r2SCAN meta-GGA predicts that a neutral He interstitial in Sr2MgIr4Ge3 in P-4m2 (30-atom cell) has a largest host-atom relaxation distance of 0.341 angstrom.